{"formula": "Pca2_1 ZrO2:Ta with 12.5% Ta and 3.12% charge-compensating vacancies, both on the cation sublattice", "case": "stress-free, one quasi-random Zr27Ta4O64 cell, uniform polarization reversal through the tetragonal structure", "xc": "DFT (LDA)", "remark": "the same calculation in r2SCAN+rVV10 missed its lab check; real films switch at far lower fields", "forward-switching intrinsic Ec, from the steepest gradient of the energy–polarization path [MV/cm]": 8.3, "backward-switching intrinsic Ec, from the steepest gradient of the energy–polarization path [MV/cm]": 11.2}
{"formula": "O diffusion away from the bulk at the Si-terminated CoSi2(111) surface", "case": "2.0 O atoms/nm², from its most stable site 2.58 to 5.16 Å deep to that up to 2.58 Å deep", "xc": "RPBE on rescaled rev-vdW-DF2 geometries", "remark": "not checked against measurements; the thin clean slab is slightly more stable with its upper planes slid", "overall classical barrier height (ZPE excluded) [eV]": 0.90}
{"formula": "gaseous Si(OH)(OMe)2", "case": "name: hydroxodimethoxosilicon", "xc": "ωB97M-V without VV10//ωB97X-D3(BJ)", "remark": "not checked against measurements", "average static electronic dipole polarizability [Å^3]": 10.2}
{"formula": "SiGe", "sg": "F-43m", "case": "recoiling Ge atom, bonded to 4 Si, 144-atom cell at 0 K, kicked along [-0.08 -1 -0.75], 33° from pointing at a bonded neighbour, on a line that passes 0.6 Å from the Ge atom 3.9 Å ahead", "xc": "r2SCAN molecular dynamics", "largest single-atom E_kin excluding the struck atom, following a recoil of 46.9 eV [eV]": 13.4, "largest single-atom E_kin excluding the struck atom, following a recoil of 51.4 eV [eV]": 15.5}
{"formula": "Al3Ni", "sg": "Pnma", "case": "stoichiometric crystal", "xc": "PBEsol + transition-state theory with r2SCAN vibrations", "remark": "the same calculation in r2SCAN missed its lab check on diffusion in compounds; leaves out a mechanism that could be faster; a lower path may exist", "activation energy for net-transport (non-tracer) diffusion of whole formula units along the a axis at 300 °C [eV]": 2.50, "lg(D∥a/(cm²/s)) for net, non-tracer transport of complete formula units, T = 100 °C": -33.7, "lg(D∥a/(cm²/s)) for net, non-tracer transport of complete formula units, T = 300 °C": -21.9, "lg(D∥a/(cm²/s)) for net, non-tracer transport of complete formula units, T = 400 °C": -18.6}
{"formula": "InCl3 on fluorinated α-Al2O3(0001) with 15.3 bridging F/nm²", "case": "coverage 0.73 per nm², intact", "xc": "r2SCAN+rVV10", "energy cost of deforming the surface to its adsorbed geometry [eV]": 0.03, "adsorbate strain energy (distortion/interaction analysis) [eV]": 0.03, "adsorbate-slab interaction energy, excluding deformation energies [eV]": -0.55, "E_ads,nl (nonlocal dispersion part of the adsorption energy) [eV]": -0.31, "ΔE_ZPE on adsorption [eV]": 0.01, "highest adsorbate harmonic frequency [cm⁻¹]": 384}
{"formula": "F substituting for Se in free-standing monolayer 2H-MoSe2", "xc": "r2SCAN+rVV10", "remark": "a lower bound, as the guest's own compounds aren't counted; not checked against measurements", "formation energy in charge state 0, Mo-rich conditions, with F in equilibrium with F2 gas [eV]": -1.89, "formation energy in charge state 0, Se-rich conditions, with F in equilibrium with F2 gas [eV]": -0.86}
{"formula": "(Zn, Si)-codoped w-GaN with Zn on 16.7% and Si on 16.7% of cation sites", "case": "(0001) film at +2% biaxial strain, one quasi-random Ga32Zn8Si8N48 cell", "xc": "DFT (LDA)", "remark": "not checked against measurements", "piezoelectrically stiffened longitudinal sound velocity along the c axis [km s⁻¹]": 8.07}
{"formula": "first intermediate in the aqueous cleavage of the Si-O bond of Si(OH)F2-OH by F⁻", "case": "3 further explicit waters, etchant at 1 mol/L, associative path; at this point: adduct", "xc": "ωB97M-V/SMD//B3LYP-D4", "Wiberg bond order between the central Si and the leaving O": 0.69, "IAO net charge q(Si) of the central atom [e]": 2.00, "q_IAO(leaving O) [e]": -0.89}
{"formula": "amorphous InGaZnO4 of low density (4.75 g/cm³)", "case": "O atom (neighbours Ga at 1.83 Å (which has 3 O), In at 2.03 Å (5 O), Zn at 2.10 Å (4 O); 3.14 Å from the defect) at an O vacancy (charge 0; the missing O was bonded to 1 In, 1 Ga and 1 Zn; nearest metals In at 1.6 Å, Ga at 1.7 Å, Zn at 1.8 Å, In at 3.7 Å and Zn at 4.0 Å)", "xc": "DFT (r2SCAN)", "remark": "such values missed their lab check; a learned potential made the glass", "¹⁷O NMR quadrupolar coupling parameter C_Q [MHz]": -4.97, "ηQ": 0.63}
{"formula": "α-AlF3(11-20)", "case": "ligand transfer F* + HCl → Cl* + HF, which hands Cl to a top Al atom (originally bonded to 5 F), 1.39 nm² cell", "xc": "HSE06-D3(BJ)//r2SCAN+rVV10", "remark": "not checked against measurements", "adsorption energy before reaction (negative if bound) [eV]": -0.76, "net reaction energy including product desorption, relative to the separated reactants [eV]": 0.18, "energy of the adsorbed products relative to the separated reactants, before desorption [eV]": -0.93, "desorption energy (E_des) of the gas-phase product [eV]": 1.12}
{"formula": "the reaction RhO(cod)* → Rh(cod)* + O* on Rh(211)", "case": "cod: 1,5-cyclooctadiene", "xc": "optB88-vdW//rev-vdW-DF2", "remark": "the same calculation in rev-vdW-DF2 missed its lab check", "intrinsic activation energy of the surface step, from the adsorbed reactant [eV]": 0.25}
{"formula": "removal of one neutral iodine atom from a free, rearranged ReI5⁺ ion to leave ReI4⁺", "xc": "ωB97M-V//ωB97X-D3(BJ)", "remark": "not checked against measurements; a ground state's spin is unsure", "dissociation energy at 0 K [eV]": 0.52}
{"formula": "θ-tantalum nitride", "case": "Ta-site vacancy complexed with Si incorporated on the Ta sublattice, in the lowest form on its migration path", "xc": "DFT-PBEsol", "remark": "not checked against measurements", "lowest principal elastic dipole moment (positive sign: defect expands the lattice) [eV]": -14.2, "median of the three elastic dipole tensor eigenvalues (positive when the crystal tends to expand) [eV]": -9.2, "largest principal value of the elastic dipole tensor (positive for lattice expansion) [eV]": -9.2}
{"formula": "osmium", "sg": "P63/mmc", "case": "r2SCAN structure", "xc": "LAK", "G/A (ballistic) across (0001) [×10¹⁵ S/m²]": 1.41, "G/A (ballistic) across (10-10) [×10¹⁵ S/m²]": 1.07, "G/A (ballistic) across (11-20) [×10¹⁵ S/m²]": 1.13, "G/A (ballistic) across (10-11) [×10¹⁵ S/m²]": 1.29}
{"formula": "rutile germanium dioxide", "sg": "P42/mnm", "case": "B incorporated on the O sublattice, with the pure elements as reservoirs", "xc": "hybrid DFT (HSE06)", "remark": "an unsure finite-size correction; not checked against measurements", "formation energy for EF in the middle of the band gap [eV]": 3.09, "energetically most favorable charge state, Fermi level halfway between VBM and CBM [e]": 5, "defect formation energy of the +5 charge state for EF at the valence band edge [eV]": -6.43}